First-principles data

Compound  Space group  Theory  Calculated band gap [eV]
Sr3Nb2O7  Cmcm, #63  HSE06 hybrid DFT  0.00